Computed values

At the r2SCAN level, Gd2OsO7 [Pmma] shows a density of 6.34 g/cm^3, an energy relative to the most stable decomposition products of 20 meV/atom and a cohesive energy (E<sub>coh</sub>) of 5.97 eV/atom.

At the r2SCAN level, h-FeScO<sub>3</sub> shows a density of 4.48 g/cm^3, an energy relative to the most stable decomposition products of 21 meV/atom and a cohesive energy (E<sub>coh</sub>) of 6.19 eV/atom.